Computed values

rev-vdW-DF2 run on BO on the (111) surface of iridium finished: shortest bond from adsorbate B to surface Ir = 2.23 Å, B-O bond length within the adsorbate = 1.25 Å
rev-vdW-DF2 run on adsorbed B atom on IrAl(110) with mixed Al–Ir termination finished: shortest bond from adsorbate B to surface Ir = 1.96 Å, shortest bond from adsorbate B to surface Al = 2.51 Å